CuAu-ordered GaAlAs2 (P-4m2), Cu on Ga's site, an ordered alloy; r2SCAN (remark: this charge state isn't settled); closest copper–arsenic distance, charge state 0: 2.37 Å; off-center displacement of Cu (charge state 0): 0.03 Å
aluminum arsenide, Cu interstitial; HSE06; closest copper–arsenic distance, charge state +1: 2.47 Å